DFT results

According to rev-vdW-DF2, a stack of MoS2, MoS2 and WS2 (bottom to top) in AbA BaB CbC stacking (sites lettered from the bottom, anions in capitals, strained to a common lattice) (remark: not checked against measurements; this method probably binds layers somewhat too strongly) has an interlayer binding energy (per interface) of 22.69 meV/Å².
According to r²SCAN+rVV10//rev-vdW-DF2, the reaction Ta(CH₃)₃Cl₂* → Ta(CH₃)₂Cl₂* + CH₃* on Si-terminated TaSi₂(10-12) whose surface already holds 3.9 N(CH₃)₂ per nm² (A = 1.53 nm²) (remark: the same calculation in rev-vdW-DF2 missed its lab check on clean surfaces' barriers; the layer rearranges into a higher form than its reference, and a lower one may exist; getting through the layer probably has a higher barrier; it binds differently on the clean surface) has an energy of the transition state less that on the clean surface, both relative to the gas of 2.59 eV.
At the HSE06 + one-dimensional multiphonon theory level, a carbon dopant on an oxygen site in o-hafnium(IV) oxide (No. 29) (4-fold Hf-coordinated O site, mean distance 2.18 Å, total magnetic moment 0 μB for q = +2 and 1 μB for q = +1, metastable configuration for q = +2) (remark: other routes probably dominate; depends on where the coupling is taken; such values missed their lab check badly, and real capture can be far faster) shows a direct multiphonon capture cross-section at 300 K (electron capture at charge +2) of 9.6e-22 cm², a direct multiphonon capture cross-section at 150 K (electron capture at charge +2) of 3.7e-23 cm², a direct multiphonon capture cross-section at 450 K (electron capture at charge +2) of 1.9e-20 cm², a direct multiphonon capture coefficient at 300 K (electron capture at charge +2) of 8.1e-15 cm³/s and an activation energy of the capture cross-section near 300 K (electron capture at charge +2) of 0.17 eV.
At the HSE06+D3(BJ)//r²SCAN+rVV10 level, Ni_2/SiO₂(101) (α-cristobalite, 2.4 OSiMe3 nm⁻², 2.4 OH nm⁻²) (before reaction with the surface) (remark: the same calculation in r2SCAN+rVV10 missed its lab check; an atom lies within the surface; rests on an intact structure that is metastable against reacting with the surface) shows an energy of the heaped or upright form less the flat-lying form of 0.25 eV.
According to LAK on r²SCAN geometries, a Ga atom (bonded to 4 O; 3.68 Å from the defect) at an O vacancy holding one H (charge +1; as H on metal; the missing O was bonded to 3 Ga; nearest metals Ga at 1.8 Å, Ga at 2.1 Å, Ga at 2.4 Å, Ga at 3.2 Å and Ga at 3.5 Å) in amorphous Ga2O3 (remark: such values missed their lab check; a learned potential made the glass) has a quadrupole coupling C_Q of ⁷¹Ga of -24.3 MHz.
At the LAK on r²SCAN geometries level, a Ga atom (bonded to 5 O; 2.32 Å from the defect) at interstitial H (charge -1; as a hydroxyl; nearest metals Ga at 2.3 Å, Zn at 2.4 Å, In at 2.7 Å, Zn at 2.8 Å and In at 2.9 Å) in amorphous In-Ga-Zn oxide (In:Ga:Zn = 5:1:3) (remark: such values missed their lab check; a learned potential made the glass; it may ionize in a larger cell; metals trap two of the electrons, and in HSE06 such forms are almost never as stable as charge +1; includes a lasting rearrangement of the glass) shows a quadrupole coupling C_Q of ⁷¹Ga of -18.7 MHz.
At the harmonic transition-state theory on optB88-vdW//rev-vdW-DF2 level, Si₂H₆* dissociation to SiH₃SiH₂* + H* on the Ru/Si termination of CsCl-type RuSi(110), Si-precovered at 14.4 nm⁻² (A = 0.97 nm²) (remark: the same calculation in rev-vdW-DF2 missed its lab check on clean surfaces' barriers) shows a log10 of the forward rate constant in s⁻¹ (200 °C) of 4.9, a log10 of the forward rate constant in s⁻¹ (300 °C) of 6.1, a log10 of the forward rate constant in s⁻¹ (400 °C) of 7.0 and a log10 of the reaction probability per collision from the gas (300 °C) of -5.3.
According to r²SCAN+rVV10, acetic acid adsorbed on 4H-SiC(000-1), with one H on each top C atom (molecular adsorbate, areal density 1.02 nm⁻²) (remark: not checked against measurements) has an adsorption energy (negative if bound) of -0.29 eV.
According to r²SCAN with half a core hole, a hydroxyl's O at interstitial H (charge +1) in low-density a-InGaZnO₄ model with ρ = 4.75 g·cm⁻³ (remark: such values missed their lab check; a learned potential made the glass; some sites aren't minima in HSE06; some sites include a lasting rearrangement of the glass) has a centroid of the O K-edge absorption (over 528 to 548 eV, with 1 eV broadening, calibrated to ZnO's measured peak, mean over the 3 sites where it's bonded to 2 In and 1 Ga) of 540.30 eV, a centroid of the O K-edge absorption (over 528 to 548 eV, with 1 eV broadening, calibrated to ZnO's measured peak, mean over the 3 sites where it's bonded to 3 In) of 539.83 eV, a centroid of the O K-edge absorption (over 528 to 548 eV, with 1 eV broadening, calibrated to ZnO's measured peak, mean over the 3 sites where it's bonded to 1 In and 1 Ga) of 540.21 eV, a centroid of the O K-edge absorption (over 528 to 548 eV, with 1 eV broadening, calibrated to ZnO's measured peak, mean over the 4 sites where it's bonded to 1 In, 1 Ga and 1 Zn) of 539.95 eV and a centroid of the O K-edge absorption (over 528 to 548 eV, with 1 eV broadening, calibrated to ZnO's measured peak, mean over the 7 sites where it's bonded to 1 In and 2 Zn) of 539.99 eV.
At the DFT-r2SCAN level, an O atom (neighbours Ga at 1.80 Å (which has 4 O), Ga at 1.82 Å (3 O); 2.64 Å from the defect) at an O vacancy (charge 0; the missing O was bonded to 1 In and 2 Ga; nearest metals Ga at 1.3 Å, Ga at 1.8 Å, In at 2.4 Å, Ga at 3.3 Å and Ga at 3.6 Å) in amorphous indium-gallium oxide (1:5 In:Ga) (remark: not checked against measurements; a learned potential made the glass; with the core hole its sign may differ) shows an initial-state O 1s binding-energy shift (relative to its element's mean in the defect-free film) of -1.02 eV and an initial-state O 1s binding-energy shift (relative to the same atom without the defect) of -0.56 eV.
According to DFT-HSE06, near-interfacial V_O defect with one S atom added, a-HfO₂ on a-In₂O₃ (distance from interface 1 into the amorphous HfO₂: 0.0 Å) (remark: one site in one model; a metastable level; the glass itself may hold the carrier; includes a wider rearrangement of the stack; its depth differs with its charge; this method missed its lab check) has a transition level above valence band of amorphous In2O3 (+3/+2) of 0.93 eV.
According to harmonic transition-state theory on rev-vdW-DF2, Si₂Cl₆* → SiCl₂SiCl₃* + Cl* over Si-terminated C54-TiSi₂(111) in the presence of 8.8 Cl per nm² (A = 1.36 nm²) (remark: this method missed its lab check on clean surfaces' barriers; the layer has a lower arrangement that the search missed; the surface itself rearranges; counts from the reactant's rearranged layer; the search may have missed a lower arrangement of the layer; may include a further rebuilding of the surface; may be too fast, as any rise to the separated fragments isn't counted) has a log10 of the reaction probability per collision from the gas (300 °C, if the layer doesn't block it) of -17.3.
According to ωB97M-V//ωB97X-D3(BJ), the ligand-exchange pathway from WH₃Cl₂ + BH₃ to WH₄Cl + BH₂Cl in the gas phase (remark: not checked against measurements; strong spin-orbit coupling is left out) has a reaction enthalpy at 298 K of 50.5 kJ/mol, a Gibbs energy of reaction at 100 °C and 1 bar of 43.5 kJ/mol, a Gibbs energy of reaction at 200 °C and 1 bar of 41.5 kJ/mol, a Gibbs energy of reaction at 300 °C and 1 bar of 39.5 kJ/mol and a Gibbs energy of reaction at 400 °C and 1 bar of 37.4 kJ/mol.
According to RPBE//rev-vdW-DF2, the elementary step CH₃OH* → CH₃O* + H* on PF₃-covered Mo(110) with 3.6 preadsorbed PF₃ per nm² (A = 1.12 nm²) has an activation barrier from the adsorbed reactant of 0.42 eV, a reverse activation barrier from the separately adsorbed products of 1.65 eV and an energy of the transition state less that on the clean surface, both relative to the gas of -0.14 eV.
At the PBEsol on HSE06 geometries level, Si on Zr's site next to Sr on Zr's site in monoclinic ZrO2 (P21/c) (charge -1, spin 1/2, about C1 symmetry, nucleus: Zr with 7 O at 2.03 to 2.24 Å, 2.21 Å from the atom with the most spin) (remark: this charge is never the stable one; the isotropic part is numerically unsure by about 3 MHz; the isotropic part lacks core polarization) shows an isotropic ⁹¹Zr hyperfine coupling a of 6.72 MHz.
At the r²SCAN+rVV10 level, the reaction O-H* + Ti(NMe2)4 → O-Ti(NMe2)3* + HNMe2 (first ligand exchange) on Si₀.₅Ge₀.₅(100) with Si–OH and Ge–H on each Si–Ge dimer, placed on alternate sides of the dimer row (surface supercell of 1.22 nm²) (remark: not checked against measurements; one random arrangement of the alloy) shows an adsorption energy before reaction (negative if bound) of -0.95 eV, a reaction energy (from the separated reactants to the separated products) of -1.46 eV, a reaction energy (from the separated reactants to the adsorbed products, before desorption) of -1.79 eV and a desorption energy of the gaseous product of 0.33 eV.
According to DFT-r2SCAN, a Zn atom (bonded to 5 O; 3.95 Å from the defect) at interstitial H (charge -1; as H on metal; nearest metals In at 1.9 Å, In at 2.1 Å, Zn at 2.7 Å, Zn at 2.9 Å and In at 3.1 Å) in a-InGaZnO (In:Ga:Zn = 5:1:6) (remark: not checked against measurements; a learned potential made the glass; usually not the lowest form at this charge; without the cell's charged background, about 0.2 eV higher per unit of positive charge; with the core hole its sign may differ) has an initial-state Zn 1s binding-energy shift (relative to its element's mean in the defect-free film) of -0.19 eV and an initial-state Zn 1s binding-energy shift (relative to the same atom without the defect) of 0.02 eV.
According to DFT-PBEsol, the band of the antisymmetric N-H stretch of weakly hydrogen-bonded NH2 bonded to Si (one mode per cell) at the reacting site after the step N-HfCl3* + N2H4 → N-HfCl2(NHNH2)* + HCl (earlier: HfCl4 binds at N-H and loses Cl as HCl) on β-Si₃N₄(0001) covered with NH₂ (6.0 nm⁻²) and NH (6.0 nm⁻²) (simulation cell of 1.5 nm²) (remark: not checked against measurements; the product may have lower forms) has an infrared intensity (per cell, field normal to the surface) of 5.2 km/mol.
According to HSE06 on r²SCAN geometries, an Co atom inserted into amorphous TeO₂ (mean of per-cell minimum-energy sites) (remark: not checked against measurements; a learned potential made the glass) has a transition level above valence band (+3/+2) of 0.58 eV and a transition level above valence band (+2/0) of 2.30 eV.
At the optB88-vdW//rev-vdW-DF2 level, MoOI₄(a) → MoI₄(a) + O(a) on the Si-terminated (110) face of Mo₅Si₃ (remark: the same calculation in rev-vdW-DF2 missed its lab check; the barrier may be far too high, as the path may not begin at the reactant's lowest pose) shows an activation barrier from the adsorbed reactant of 0.76 eV and an energy of the transition state relative to the gas-phase reactant of -3.65 eV.
At the r²SCAN+rVV10 level, one N2 molecule in Sc₂O₃ glass (guest in the most stable position of one cell, its centre 1.29 Å from the nearest atom of the empty glass, nearest guest–host pair N–Sc at 2.36 Å) (remark: not checked against measurements; a learned potential made the glass; bonds of the glass change; for the intact gas, which may also react with the glass) shows a solution energy (from the free gas, negative if bound) of 1.80 eV and a zero-point correction to the solution energy of 0.08 eV.
According to DFT-r2SCAN, Sc migration by the vacancy mechanism in RhSi (Pnma) (on Rh's site, paired with a vacancy of Rh, axes b < a < c) (remark: not checked against measurements; an upper bound; activation energies built on it missed their lab check) has a migration barrier (along [010]) of 3.12 eV, a upper bound on the migration barrier (within the (001) plane) of 3.19 eV, a upper bound on the migration barrier (in all three dimensions) of 3.46 eV and a top of the highest hop in which the guest moves (above the lowest guest-vacancy pair) of 1.69 eV.
According to r²SCAN ΔSCF on r²SCAN+rVV10 geometries, a Nb atom (bonded to 5 Cl, and to O of the surface) of intact adsorbed NbCl5 on hydroxylated α-Al₂O₃(0001) surface with 15.3 bridging OH groups per nm² (areal coverage of 0.73 per square nanometer) (remark: not checked against measurements; a bond of the surface opens; less sure, as electrons probably drifted into a level that the hole pulls down; less sure for a transition metal in a compound) has a core-level Nb 3d5/2 binding-energy shift (relative to Nb bonded to 5 Cl in gaseous NbCl5) of -2.59 eV and a final-state (screening) part of the Nb 3d5/2 shift (relative to Nb bonded to 5 Cl in gaseous NbCl5) of -1.26 eV.
At the PBEsol ΔSCF on r²SCAN+rVV10 geometries level, an N atom (bonded to 2 C and Hf; one of 2 alike) of intact adsorbed Hf(NMe2)4 on clean (010)-oriented NiSi surface (Pnma convention, b shorter than a and c) (areal coverage of 0.44 per square nanometer) (remark: its lab check passed, but had no case like this; the thin slab distorts; the surface is metastable, as it has a lower form; partly dissociated, with a bond stretched by over 18%) shows a core-level N 1s binding energy (from the Fermi level, calibrated to one measured line) of 398.21 eV.
At the DFT-HSE06 level, the complex formed by an aluminum dopant on a zirconium site and a lanthanum dopant on a hafnium site in ordered Hf₀.₅Zr₀.₅O₂ (No. 7) (polar orthorhombic phase, Hf and Zr in alternate (001) planes, charge -1, spin 1/2, about C1 symmetry, nucleus: Hf with 7 O at 2.05 to 2.20 Å, 3.27 Å from the atom with the most spin) (remark: this charge is never the stable one; the isotropic part lacks core polarization) shows an isotropic ¹⁷⁷Hf hyperfine coupling a of -9.50 MHz and an axial ¹⁷⁷Hf hyperfine coupling b (A∥ = a + 2b) of -0.36 MHz.
At the DFT-r2SCAN level, a Ga atom (bonded to 4 O; 3.12 Å from the defect) at interstitial H (charge -1; as a hydroxyl; nearest metals Zn at 2.6 Å, Zn at 2.7 Å, Ga at 2.7 Å, In at 2.8 Å and Ga at 2.9 Å) in a-InGaZnO (In:Ga:Zn = 1:3:2) (remark: not checked against measurements; a learned potential made the glass; metals trap two of the electrons, and in HSE06 such forms are almost never as stable as charge +1; without the cell's charged background, about 0.2 eV higher per unit of positive charge; with the core hole its sign may differ) shows an initial-state Ga 1s binding-energy shift (relative to its element's mean in the defect-free film) of 0.09 eV and an initial-state Ga 1s binding-energy shift (relative to the same atom without the defect) of 0.12 eV.
According to r²SCAN ΔSCF, the complex formed by a silicon dopant on an indium site and a vacant indium site in zinc-blende indium monophosphide (charge -2, atom: Si with 4 P at 2.23 to 2.31 Å, part of the defect) (remark: such values missed their lab check; one k-point can split like atoms by about 0.3 eV; the frozen core may make Si's shifts 10 to 20% too large) has a core-level Si 2p binding-energy shift (relative to Si on In's site at charge +1) of -0.93 eV, an initial-state part of the Si 2p shift (relative to Si on In's site at charge +1) of -0.94 eV and a final-state (screening) part of the Si 2p shift (relative to Si on In's site at charge +1) of 0.01 eV.
According to ωB97X-D3(BJ), the gas-phase ligand exchange Ru(acac)2(CO)2 + SiH2I2 → Ru(acac)I(CO)2 + SiH2IOC(CH3)(CHC(CH3)(O)) (acac: acetylacetonate) has a Ru-I distance (new bond in the first product) of 2.57 Å, a Ru-I Mayer bond order (new bond in the first product) of 1.19, a Hirshfeld charge on the Ru in the first product of 0.38 e, a Si-O distance (new bond in the second product) of 1.72 Å, a Si-O Mayer bond order (new bond in the second product) of 1.44 and a Hirshfeld charge on the Si in the second product of 0.33 e.
According to PBEsol on HSE06 geometries, the complex formed by a lithium dopant on an aluminum site and a magnesium dopant on an aluminum site in wurtzite aluminium nitride (charge -1, spin 1, about Cs symmetry, nucleus: N with 3 Al at 1.90 to 1.91 Å and 1 Li at 2.23 Å, 3.48 Å from the atom with the most spin) has an isotropic ¹⁴N hyperfine coupling a of 6.60 MHz, an axial ¹⁴N hyperfine coupling b (A∥ = a + 2b) of 13.0 MHz, a quadrupole coupling eQVzz/h of ¹⁴N of 3.94 MHz and a net spin on the atom (in its Voronoi cell) of 0.568 electrons.
According to PBEsol ΔSCF on r²SCAN+rVV10 geometries, a surface Ti atom (bonded to 5 O, and to N of the adsorbate; 1.6 Å below the adsorbate-free surface's top heavy atom) beside intact adsorbed 1,2,4-triazole on OH-terminated anatase TiO₂(001) (4.7 terminal OH nm⁻²) (areal coverage of 0.78 per square nanometer) (remark: the real surface's full reconstruction is left out; its calibration, in a metal, may not carry over; less sure for a transition metal in a compound) has a core-level Ti 2p3/2 binding energy (from the vacuum level of the adsorbate-free surface, calibrated to one measured line) of 463.09 eV.
At the r²SCAN+rVV10 level, the band of the symmetric Ga-N stretch of NH bonded to three Ga (7 modes per cell) on (10-10) face of GaN whose topmost Ga atoms each carry one OH and whose topmost N atoms each carry one H (simulation cell of 1.0 nm²) (remark: less sure, as it couples to atoms that were held) shows a harmonic wavenumber (intensity-weighted mean) of 495 cm-1 and a harmonic wavenumber with D in place of H of 442 cm-1.
According to HISS, Nb on Hf's site near the interface of amorphous HfO2 on amorphous SiO2 (0.2 Å into the amorphous HfO2 from interface 2, at a site bonded to 7 O, Fermi level at the VBM of amorphous HfO2, against bcc Nb and hcp Hf) (remark: one site in one model; not converged with the cell's size; a hybrid's energy for a metal is a doubtful reference; not checked against measurements) has a formation energy (charge -1) of 7.76 eV and a formation energy (charge -2) of 13.03 eV.